DFT results

At the DFT (r2SCAN) level, MgCd2S3 (P-3m1) (-1.5% (0001) biaxial strain, out-of-plane dimension fixed) shows an average distance from each atom to its closest neighbor of 2.645 Å, a shortest Mg nearest-neighbour distance of 2.600 Å and a d_max from Mg to its first coordination shell of 2.600 Å. According to DFT (r2SCAN), PbGe3 (P-4m2) (fixed SnGe3 cell) has an average distance from each atom to its closest neighbor of 2.518 Å and an avg. NN distance at the Pb site (4 neighbors) of 2.650 Å. According to DFT (r2SCAN), NbVO5 (Pmn21) (+2.4% biaxial strain in the (001) plane, other dimensions held) has an average distance from each atom to its closest neighbor of 1.767 Å, a shortest V nearest-neighbour distance of 1.579 Å and a d_max from V to its first coordination shell of 1.752 Å. According to DFT (r2SCAN), Li3PTeSe3 (Cm) (+1.5% (100) biaxial strain, out-of-plane dimension fixed) has an average distance from each atom to its closest neighbor of 2.386 Å, a shortest Te nearest-neighbour distance of 2.466 Å and a d_max from Te to its first coordination shell of 2.989 Å. At the DFT (r2SCAN) level, AuMgCuZn (F-43m) (fixed AuAgCuZn cell) shows an average distance from each atom to its closest neighbor of 2.686 Å and an avg. NN distance at the Mg site (8 neighbors) of 2.686 Å. At the DFT (r2SCAN) level, Al2BP3 (P3m1) (-1.5% (0001) biaxial strain, out-of-plane dimension fixed) shows an average distance from each atom to its closest neighbor of 2.154 Å, a shortest B nearest-neighbour distance of 1.966 Å and a d_max from B to its first coordination shell of 2.166 Å. At the DFT (r2SCAN) level, ScMo5 (C2/m) (+1.5% (001) biaxial strain, out-of-plane dimension fixed) shows an average distance from each atom to its closest neighbor of 2.728 Å, a shortest Mo nearest-neighbour distance of 2.638 Å and a d_max from Mo to its first coordination shell of 3.399 Å. At the DFT (r2SCAN) level, InGa2AlP4 (C2/m) (fixed InGa2AlAs4 cell) shows an average distance from each atom to its closest neighbor of 2.525 Å and an avg. NN distance at the P site (6 neighbors) of 2.721 Å. According to DFT (r2SCAN), aluminium thiophosphate (I-4) (+1.5% (001) biaxial strain, out-of-plane dimension fixed) has an average distance from each atom to its closest neighbor of 2.089 Å, a shortest P nearest-neighbour distance of 2.052 Å and a d_max from P to its first coordination shell of 2.052 Å. At the DFT (r2SCAN) level, SrMgIrGa (R3m) (fixed SrMgNiGa cell) shows an average distance from each atom to its closest neighbor of 2.732 Å and an avg. NN distance at the Ir site (6 neighbors) of 2.586 Å. According to DFT (r2SCAN), HfNb2Mo3 (Cmmm) (fixed TiNb2Mo3 cell) has an average distance from each atom to its closest neighbor of 2.739 Å and an avg. NN distance at the Hf site (8 neighbors) of 2.793 Å. According to hybrid DFT (HSE06), rubidium hexafluorobromate(V) (R-3m) (fixed KBrF6 cell) has an average distance from each atom to its closest neighbor of 1.995 Å and an avg. NN distance at the Rb site (12 neighbors) of 2.995 Å. At the DFT (r2SCAN) level, Ag3SO4F (P-43m) (fixed Ag3SeO4F cell) shows an average distance from each atom to its closest neighbor of 1.958 Å and an avg. NN distance at the S site (4 neighbors) of 1.491 Å. According to DFT (r2SCAN), Ta2Se3 (P21/m) (-3% biaxial strain in the (010) plane, other dimensions held) has an average distance from each atom to its closest neighbor of 2.547 Å, a shortest Se nearest-neighbour distance of 2.492 Å and a d_max from Se to its first coordination shell of 2.890 Å. At the hybrid DFT (HSE06) level, In2Al2PAs3 (P-4m2) (+2% biaxial strain in the (110) plane, other dimensions held) shows an average distance from each atom to its closest neighbor of 2.536 Å, a shortest P nearest-neighbour distance of 2.581 Å and a d_max from P to its first coordination shell of 2.581 Å. At the rVV10 level, HfWSe2Te2 (P-6m2) (fixed VWSe2Te2 cell) shows an average distance from each atom to its closest neighbor of 2.742 Å and an avg. NN distance at the Hf site (6 neighbors) of 2.888 Å. According to DFT (r2SCAN), CsK4CuO2Se (P4/mmm) (ε = +1.5% along [001], all other strain components zero) has an average distance from each atom to its closest neighbor of 2.522 Å, a shortest Cs nearest-neighbour distance of 2.940 Å and a d_max from Cs to its first coordination shell of 2.940 Å. According to DFT (r2SCAN), TlSrSCl (R3m) (fixed KSrSCl cell) has an average distance from each atom to its closest neighbor of 2.978 Å and an avg. NN distance at the Tl site (6 neighbors) of 3.289 Å. At the DFT (r2SCAN) level, CaIrRuGe2 (I-4m2) (fixed CaCoRuGe2 cell) shows an average distance from each atom to its closest neighbor of 2.559 Å and an avg. NN distance at the Ir site (4 neighbors) of 2.408 Å. According to DFT (r2SCAN), LiNi2Au9 (P-3m1) (fixed LiPd2Au9 cell) has an average distance from each atom to its closest neighbor of 2.816 Å and an avg. NN distance at the Ni site (12 neighbors) of 2.866 Å. At the hybrid DFT (HSE06) level, Fr2AsOCl4F (I4mm) (ε = -2.4% along [001], all other strain components zero) shows an average distance from each atom to its closest neighbor of 2.414 Å, a shortest O nearest-neighbour distance of 1.649 Å and a d_max from O to its first coordination shell of 1.649 Å. According to DFT (r2SCAN), MgZn2Se3 (Cmc2_1) (fixed MgZn2S3 cell) has an average distance from each atom to its closest neighbor of 2.358 Å and an avg. NN distance at the Se site (4 neighbors) of 2.375 Å. At the DFT (PBEsol) level, CoNi5 (P-62m) (fixed CoPd5 cell) shows an average distance from each atom to its closest neighbor of 2.693 Å and an avg. NN distance at the Ni site (12 neighbors) of 2.711 Å. According to DFT (r2SCAN), potassium indium double tungstate (P-3m1) (fixed RbInW2O8 cell) has an average distance from each atom to its closest neighbor of 1.902 Å and an avg. NN distance at the K site (20 neighbors) of 3.468 Å. According to DFT (r2SCAN), CdZnTe2 (Pmc2_1) (strained +3% in shear between [100] and [001]) has an average distance from each atom to its closest neighbor of 2.694 Å, a shortest Zn nearest-neighbour distance of 2.645 Å and a d_max from Zn to its first coordination shell of 2.679 Å. According to DFT (r2SCAN), RbCO3 (R-3c) (-3.6% (11-20) biaxial strain, out-of-plane dimension fixed) has an average distance from each atom to its closest neighbor of 1.574 Å, a shortest Rb nearest-neighbour distance of 2.805 Å and a d_max from Rb to its first coordination shell of 2.838 Å. At the DFT (r2SCAN) level, GaB2P3 (P3m1) (+1.6% (0001) biaxial strain, out-of-plane dimension fixed) shows an average distance from each atom to its closest neighbor of 2.034 Å, a shortest Ga nearest-neighbour distance of 2.235 Å and a d_max from Ga to its first coordination shell of 2.344 Å. According to DFT (r2SCAN), Cs3KSe2 (P-4m2) (fixed Cs3KS2 cell) has an average distance from each atom to its closest neighbor of 3.452 Å and an avg. NN distance at the Se site (8 neighbors) of 3.470 Å. At the DFT (r2SCAN) level, Hf2SnN (P6_3/mmc) (fixed Hf2GeN cell) shows an average distance from each atom to its closest neighbor of 2.370 Å and an avg. NN distance at the Sn site (6 neighbors) of 2.867 Å. According to DFT (r2SCAN), Cd2GeSe4 (I-42m) (+2.4% biaxial strain in the (001) plane, other dimensions held) has an average distance from each atom to its closest neighbor of 2.464 Å, a shortest Se nearest-neighbour distance of 2.375 Å and a d_max from Se to its first coordination shell of 2.687 Å. According to DFT (r2SCAN), Rh3AsP (I212121) (+2.4% biaxial strain in the (100) plane, other dimensions held) has an average distance from each atom to its closest neighbor of 2.393 Å, a shortest P nearest-neighbour distance of 2.344 Å and a d_max from P to its first coordination shell of 2.557 Å. At the hybrid DFT (HSE06) level, CaMnF6 (R-3m) (fixed SrMnF6 cell) shows an average distance from each atom to its closest neighbor of 1.919 Å and an avg. NN distance at the Ca site (12 neighbors) of 2.714 Å.